First-principles data

Q: What does DFT (PBEsol) give for the (10-10) surface of Ta2WN3 (P-62m) (4.5 Å film)?
A: The workfunction is 4.51 eV.

Task: estimate the r²SCAN+D3(BJ) result for In3P2As (Cm) (remark: doubtful: it includes the strain energy of another functional's geometry).
Answer: E_form -0.35 eV per atom

Q: What does DFT (r2SCAN) give for NiAlF5 (C2/m)?
A: The largest atomic spin magnetic moment is 1.805 Bohr magnetons.

Task: estimate the DFT (PBE) result for In2AlGaO6 (R3).
Answer: calculated band gap 2.23 eV

Task: estimate the HSE06@PBE result for a sheet of MgBrI (P3m1) (1 layer) (remark: doubtful).
Answer: electron affinity χ 2.26 eV

Q: What does DFT (PBE) give for a (001)-oriented surface of reidite (zirconium orthosilicate) (I41/a) (5.2-Å-thick slab)?
A: The electron affinity χ is 3.23 eV.

Experiment gives K (Im-3m) a work function of 2.15 eV (mean of literature values).
Q: What does PBE+D2 give for a (111)-oriented surface of potassium metal (Im-3m) (12.2-Å-thick slab) (remark: doubtful: the k-mesh, or the interpolation on it, may be too coarse)?
A: The workfunction is 2.22 eV.

Task: estimate the DFT (PBEsol) result for CoNiB2 (Amm2).
Answer: density of states within about 0.2 eV of the Fermi energy 0.513 states/eV per atom, average v_F 3.386 10⁵ m/s, Hill shear modulus 139.5 GPa, aggregate Young's modulus Y (VRH) 362.8 GPa, Poisson's ratio from the Hill-averaged bulk and shear moduli 0.301 and polycrystalline P-wave velocity 8.076 km/s